ωB97M-V/SMD//B3LYP-D4 with 12 explicit outer waters predicts that the formation of [Al(C2H3O2)2(H2O)4]⁺ from [Al(C2H3O2)(H2O)5]²⁺ and C2H3O2⁻ with release of H2O in aqueous solution (ligand, in any protonation state: acetate) (remark: this method missed its lab check; the method's mean absolute error on like measurements is 1.8 log units) has a base-10 logarithm of the binding constant K at 25 °C of 1.2 and a standard Gibbs free energy of reaction at 25 °C of -6.9 kJ mol⁻¹.
r2SCAN+rVV10 gives the etch step HF(g) → F (on 3 Mo) + H (on 3 Mo) (HF breaking its H-F bond) on clean Mo(110) surface (1.12 nm² supercell) a Bader charge on the reacting F atom in the transition state of -0.70 e and a Bader charge on the reacting H atom in the transition state of 0.22 e.